Task: estimate the DD-r2SCAN result for Li on Be's site next to interstitial H in wurtzite BeO [P63mc] (in its lowest form at each charge) (remark: the pair may not be bound; not checked against measurements).
Answer: minimum principal component of the elastic dipole tensor, charge state -2, Fermi level at the valence band maximum (positive for expansion) 10.4 eV, middle eigenvalue of the elastic dipole tensor, charge state -2, E_F at the valence band maximum (positive for lattice expansion) 22.2 eV and maximum eigenvalue of the elastic dipole tensor P_ij for q = -2 and E_F = E_VBM (positive = expansive) 23.2 eV

Q: What does HSE06 hybrid DFT give for the silicon-vacancy pair (Si_In–V_In) in CuAu-type InGaAs2 (alloy with ordered site occupancies, energetically preferred defect structure taken separately for each charge) (remark: the spin is unsure; not checked against measurements)?
A: The lowest principal elastic dipole moment at charge 0 (positive sign: defect expands the lattice) is -18.6 eV, the intermediate eigenvalue of the elastic dipole tensor in charge state 0 (positive for lattice expansion) is -14.1 eV and the maximum eigenvalue of the elastic dipole tensor P_ij for q = 0 (positive = expansive) is -10.1 eV.

Task: estimate the HSE06 hybrid DFT result for the hafnium-vacancy pair (Hf_La–V_O) in hexagonal lanthanum(III) oxide (most stable configuration of each charge state) (remark: not checked against measurements).
Answer: minimum principal component of the elastic dipole tensor, charge state +3, Fermi level at the valence band maximum (positive for expansion) -6.9 eV, middle eigenvalue of the elastic dipole tensor, charge state +3, E_F at the valence band maximum (positive for lattice expansion) -6.7 eV and maximum eigenvalue of the elastic dipole tensor P_ij for q = +3 and E_F = E_VBM (positive = expansive) 1.6 eV

Q: What does r2SCAN meta-GGA give for the sulfur-tin pair (S_Ge–Sn_Ge) in diamond-cubic germanium [Fd-3m] (most stable configuration of each charge state)?
A: The minimum principal component of the elastic dipole tensor, charge state +2, Fermi level at the valence band maximum (positive for expansion) is 5.9 eV, the middle eigenvalue of the elastic dipole tensor, charge state +2, E_F at the valence band maximum (positive for lattice expansion) is 7.1 eV and the maximum eigenvalue of the elastic dipole tensor P_ij for q = +2 and E_F = E_VBM (positive = expansive) is 7.1 eV.

Task: estimate the HSE06 hybrid DFT result for substitutional nickel on the silicon site (Ni_Si) in zincblende SiGe (alloy with ordered site occupancies, energetically preferred defect structure taken separately for each charge) (remark: the spin is unsure; not checked against measurements).
Answer: minimum principal component of the elastic dipole tensor, charge state -1, Fermi level at the valence band maximum (positive for expansion) -8.7 eV, middle eigenvalue of the elastic dipole tensor, charge state -1, E_F at the valence band maximum (positive for lattice expansion) -2.0 eV and maximum eigenvalue of the elastic dipole tensor P_ij for q = -1 and E_F = E_VBM (positive = expansive) 4.6 eV

Q: What does DD-r2SCAN give for a carbon–silicon divacancy (V_C–V_Si) in 4H-silicon carbide (most stable configuration of each charge state) (remark: not checked against measurements)?
A: The minimum principal component of the elastic dipole tensor, charge state -1, Fermi level at the valence band maximum (positive for expansion) is -7.6 eV, the middle eigenvalue of the elastic dipole tensor, charge state -1, E_F at the valence band maximum (positive for lattice expansion) is 0.1 eV and the maximum eigenvalue of the elastic dipole tensor P_ij for q = -1 and E_F = E_VBM (positive = expansive) is 6.2 eV.

Task: estimate the DD-r2SCAN result for the lithium-sulfur pair (Li_Zn–S_O) in wurtzite zinc(II) oxide [P63mc] (most stable configuration of each charge state) (remark: not checked against measurements).
Answer: minimum principal component of the elastic dipole tensor, charge state -1, Fermi level at the valence band maximum (positive for expansion) 6.9 eV, middle eigenvalue of the elastic dipole tensor, charge state -1, E_F at the valence band maximum (positive for lattice expansion) 7.4 eV and maximum eigenvalue of the elastic dipole tensor P_ij for q = -1 and E_F = E_VBM (positive = expansive) 8.2 eV

Task: estimate the r2SCAN meta-GGA result for the carbon-chlorine pair (C_Al–Cl_O) in α-aluminium oxide [R-3c] (most stable configuration of each charge state) (remark: not checked against measurements).
Answer: minimum principal component of the elastic dipole tensor, charge state +2, Fermi level at the valence band maximum (positive for expansion) 6.2 eV, middle eigenvalue of the elastic dipole tensor, charge state +2, E_F at the valence band maximum (positive for lattice expansion) 15.5 eV and maximum eigenvalue of the elastic dipole tensor P_ij for q = +2 and E_F = E_VBM (positive = expansive) 47.3 eV

Q: What does r2SCAN meta-GGA give for the nitrogen-antimony pair (N_O–Sb_Sn) in rutile stannic oxide (most stable configuration of each charge state) (remark: the supercell may bias an open shell's anisotropy; not checked against measurements)?
A: The minimum principal component of the elastic dipole tensor, charge state +1, Fermi level at the valence band maximum (positive for expansion) is -3.6 eV, the middle eigenvalue of the elastic dipole tensor, charge state +1, E_F at the valence band maximum (positive for lattice expansion) is 0.3 eV and the maximum eigenvalue of the elastic dipole tensor P_ij for q = +1 and E_F = E_VBM (positive = expansive) is 3.4 eV.

Q: What does r2SCAN meta-GGA give for N on O's site next to Ti on Hf's site in HfSiO4 [I41/amd] (in its lowest form at each charge) (remark: not checked against measurements)?
A: The minimum principal component of the elastic dipole tensor, charge state -1, Fermi level at the valence band maximum (positive for expansion) is -4.7 eV, the middle eigenvalue of the elastic dipole tensor, charge state -1, E_F at the valence band maximum (positive for lattice expansion) is -4.3 eV and the maximum eigenvalue of the elastic dipole tensor P_ij for q = -1 and E_F = E_VBM (positive = expansive) is 0.8 eV.

Task: estimate the DD-r2SCAN result for the strontium-hydrogen pair (Sr_La–H_i) in rhombohedral lanthanum aluminum oxide [R-3c] (most stable configuration of each charge state) (remark: rough, as the host's stress is far from linear; depends on the cell's size; not checked against measurements).
Answer: lowest principal elastic dipole moment at charge 0 (positive sign: defect expands the lattice) -5.3 eV, intermediate eigenvalue of the elastic dipole tensor in charge state 0 (positive for lattice expansion) 2.4 eV and maximum eigenvalue of the elastic dipole tensor P_ij for q = 0 (positive = expansive) 14.9 eV

Q: What does r2SCAN meta-GGA give for substitutional gold on the zinc site (Au_Zn) in zincblende zinc(II) sulfide [F-43m] (most stable configuration of each charge state) (remark: the spin is unsure; not checked against measurements)?
A: The minimum principal component of the elastic dipole tensor, charge state +1, Fermi level at the valence band maximum (positive for expansion) is 1.4 eV, the middle eigenvalue of the elastic dipole tensor, charge state +1, E_F at the valence band maximum (positive for lattice expansion) is 2.0 eV and the maximum eigenvalue of the elastic dipole tensor P_ij for q = +1 and E_F = E_VBM (positive = expansive) is 7.0 eV.